DFT results

HSEsol predicts that monoclinic Be2AlGeSiN5 in Cc has a magnetic moment of 0.0 μB/atom.
r2SCAN+rVV10 gives tetragonal CuHg2AlTe4 in I-4 a magnetic moment of 0.0 μB/atom.
r2SCAN+rVV10 gives rhombohedral RbLa4InSb2Te2 in R-3m a magnetic moment of 0.0 μB/atom.
r2SCAN predicts that trigonal Li2Mg2Hf3B10 in P3m1 has a magnetic moment of 0.0 μB/atom.
r2SCAN predicts that monoclinic SiC (silicon carbide) in Pm has a magnetic moment of 0.0 μB/atom.
r2SCAN+rVV10 predicts that rhombohedral Pb6YTe7 in R-3 has a magnetic moment of 0.0 μB/atom.
rev-vdW-DF2 gives Bi2S3 in P-3c1 a magnetic moment of 0.0 μB/atom.
r2SCAN gives NiRh8 in I4/mmm a magnetic moment of 0.0 μB/atom.